## amorphous InGaZnO4 quenched at 270 K/ps, O atom (neighbours Zn at 1.91 Å (which has 3 O), In at 2.00 Å (4 O), In at 2.13 Å (5 O); 2.77 Å from the defect) at an O vacancy holding one H (charge +1; as H on metal; the missing O was bonded to 1 In, 1 Ga and 2 Zn; nearest metals Ga at 1.9 Å, Zn at 2.4 Å, Zn at 2.5 Å, In at 2.8 Å and Ga at 3.3 Å)
r2SCAN results
remark: such values missed their lab check; a learned potential made the glass
NQCC C_Q for ¹⁷O: 5.32 MHz
asymmetry parameter of the nuclear quadrupole interaction: 0.74